FePd$_2$Ni in P2/m by WC -> net magnetic moment μ 1.1 Bohr magnetons per atom
AgTlVF$_6$ in F-43m by DFT (r2SCAN) -> net magnetic moment μ 0.1 Bohr magnetons per atom
CsKMnCl$_4$Br$_2$ in I-4m2 by DFT (PBEsol) -> net magnetic moment μ 0.3 Bohr magnetons per atom
ScMn$_3$Ag$_{12}$ in P4/mmm by DFT (PBEsol) (remark: not the ground state) -> net magnetic moment μ 0.8 Bohr magnetons per atom